Calculated properties

Crystal, Case, Theory, Remark, Net Ir growth per cycle (200 °C) [atoms/nm²], Net Ir growth per cycle (300 °C) [atoms/nm²], Net Ir growth per cycle (400 °C) [atoms/nm²]
"thermal ALD of Ir on Ir(211) using sequential pulses of Ir(acac)3, O2 and H2", "doses: 10 Pa for 2 s then 100 Pa for 10 s then 100 Pa for 10 s, with 5 s purges, acac: acetylacetonate", a mean-field microkinetic model on r²SCAN+rVV10//rev-vdW-DF2 (worse than guessing on published processes), "this model missed its lab check; every site acts as a step edge in the model; the model has no sink for the precursor's carbon, so any that stays limits growth; self-limited growth", 0.97, 1.0, 1.2